formula	system	method	minimum adsorbate–surface O–Mo distance [Å]	C–H bond length in the adsorbate [Å]	d(C–C) in the adsorbate [Å]	C–O bond length in the adsorbate [Å]	O–H bond length in the adsorbate [Å]
CH3CH2OH adsorbed on Mo(110) precovered with 1.7 C6H6 per nm²	1.75 nm² cell	rev-vdW-DF2	2.37	1.10	1.51	1.47	1.00